Simulation summary

DFT (r2SCAN) gives IrCo$_{2}$AlY$_{2}$ (C2/m) a N(E) within ~0.4 eV of E$_{F}$ of 0.947 states/eV per atom and an alloy formation enthalpy from the R-3m parent compounds Y$_{2}$AlCo$_{3}$ and Y$_{2}$AlIr$_{3}$ of -26.28 meV atom⁻¹.